{"formula": "trigonal GaInTe(11-20)", "sg": "P3m1", "case": "10.4 Å thick film", "xc": "TM", "electron work function [eV]": 3.9}
{"formula": "tetragonal Co2La3Si2N3(1 0 0)", "sg": "I4/mmm", "case": "3.8 Å thick film", "xc": "DFT (PBEsol)", "electron work function [eV]": 2.6}
{"formula": "orthorhombic AlTi4(1 0 0)", "sg": "Imma", "case": "8.8 Å thick film", "xc": "mBEEF", "electron work function [eV]": 4.2}
{"formula": "monoclinic Mo2V7(0 0 1)", "sg": "C2/m", "case": "8.5 Å thick film", "xc": "r2SCAN+rVV10", "electron work function [eV]": 3.8}
{"formula": "zirconium disulphide", "case": "vanadium at the Zr position in a sheet, 11.1% V doping", "xc": "DFT (PBEsol)", "electron work function [eV]": 5.9}
{"formula": "hexagonal HfSc2B6(10-10)", "sg": "P6/mmm", "case": "18.8 Å thick film", "xc": "HSE12", "electron work function [eV]": 3.8}
{"formula": "orthorhombic CuAgLa2(1 1 0)", "sg": "Pmc2_1", "case": "11.0 Å thick film", "xc": "DFT (PBEsol)", "electron work function [eV]": 3.8}
{"formula": "monoclinic Mo2TaSi6(1 0 0)", "sg": "C2/m", "case": "11.8 Å thick film", "xc": "DFT (PBEsol)", "electron work function [eV]": 4.9}